compound; system; theory; remark; result
amorphous HfO2 with a surface fluorine density of 6.7 nm⁻²; "surface F atom (bonded to Hf, and to Al of the adsorbate; 2.2 Å below the adsorbate-free surface's top heavy atom) beside intact adsorbed AlCl3, adsorption density 0.84 nm⁻²"; r2SCAN ΔSCF on r2SCAN+rVV10 geometries; "its lab check passed, but had no case like this; one small patch, and a learned potential made the glass; the surface is metastable, as it has a lower form"; F 1s core-level binding energy (CLBE, from the surface's pre-adsorption vacuum level, aligned to one measured peak) 692.47 eV
clean (0001) surface of β-Si3N4; "F atom (in C4F5; bonded to C; F-C 1.36 Å) of reacted octafluorocyclobutane (split into C4F5 (on N and Si) and 3 × F (on Si)), adsorption density 0.67 nm⁻²"; HSE06 ΔSCF on r2SCAN+rVV10 geometries; "its lab check passed, but had no case like this; the surface is metastable, as it has a lower form; other products may be lower"; F 1s core-level binding energy (CLBE, from the surface's pre-adsorption vacuum level, aligned to one measured peak) 692.30 eV
hydroxylated (-111) face of monoclinic-phase ZrO2 bearing 4.5 bridging OH groups per square nanometer; F atom (bonded to Si) of intact adsorbed SiF4, adsorption density 0.75 nm⁻²; r2SCAN ΔSCF on r2SCAN+rVV10 geometries; "its lab check passed, but had no case like this; a bond of the surface opens"; F 1s core-level binding energy (CLBE, from the surface's pre-adsorption vacuum level, aligned to one measured peak) 690.10 eV
bare (100) face of TiN; "F atom (in FS; bonded to S) of reacted SF4 (split into FS (on Ti) and 3 × F (on Ti)), adsorption density 0.86 nm⁻²"; r2SCAN ΔSCF on r2SCAN+rVV10 geometries; "its lab check passed, but had no case like this; other products may be lower"; E_B(F 1s) (E_F = 0, calibrated to one experimental line) 684.65 eV